{"compound": "an O vacancy with added NH near the interface of orthorhombic Hf0.5Zr0.5O2(100) on amorphous Al2O3", "system": "0.0 Å into the amorphous Al2O3 from interface 1", "method": "DFT-r2SCAN", "remark": "one site in one model; the passivant doesn't stay bonded at the defect; not checked against measurements", "binding energy (positive if bound) relative to a free NH radical, charge +1 before and after [eV]": 4.13}